{"formula": "c-In2O3", "case": "(V_In–Ga_In) defect complex, charge 0, spin 1/2, on the In site with 6 O at a mean 2.19 Å and the In site with 6 O at a mean 2.19 Å, about C1 symmetry, nucleus: In with 6 O at 2.13 to 2.44 Å, 3.28 Å from the atom with the most spin", "xc": "DD-PBE0 on HSE06 geometries", "¹¹⁵In nuclear quadrupole coupling constant [MHz]": 210, "N↑ − N↓ in the atom's Voronoi cell [electrons]": -0.001}
{"formula": "InGaZnO4", "sg": "P2/m", "case": "P on O's site, Ga and Zn ordered in rows, charge 0, spin 1/2, on the O site with 2 Ga and 2 Zn at a mean 2.03 Å, about Cs symmetry, nucleus: In with 6 O at 2.13 to 2.24 Å, 3.44 Å from the atom with the most spin", "xc": "HSE06", "remark": "this charge is never the stable one", "¹¹⁵In nuclear quadrupole coupling constant [MHz]": 170, "EFG asymmetry parameter η": 0.80, "N↑ − N↓ in the atom's Voronoi cell [electrons]": 0.001, "s-orbital spin population in the atom's PAW sphere [electrons]": -0.001, "p-projected spin magnetization within the atom's PAW sphere [electrons]": -0.001}